Calculated properties

Crystal, Case, Functional, Remark, "Integrated IR absorption intensity per cell, polarised along the surface normal [km/mol]"
α-cristobalite SiO2(101) with 4.9 single silanols per nm², "band of the antisymmetric Si-O stretch of OH bonded to Si (one mode per cell) at the reacting site after the step Si-O-H* + HfCl4 → Si-O-HfCl3* + HCl (earlier: SiCl4 binds at O-H and loses Cl as HCl, then H2O replaces the grafted group's Cl with OH, releasing HCl (three times)), 1.6 nm² cell", r2SCAN+rVV10, not checked against measurements; the product may have lower forms, 11